With r2SCAN+rVV10, we obtain for monoclinic (P21/c) Hf0.5Zr0.5O2 with Ce on 12.5% of the cation sites (clamped to the polar phase's (111) plane at +2% biaxial strain, in its own lowest orientation, one quasi-random Hf14Zr14Ce4O64 cell) a mean Born charge of cerium of 5.61 e, a mean Born charge of hafnium of 5.26 e, a mean Born charge of zirconium of 5.33 e and a mean Born charge of oxygen of -2.67 e.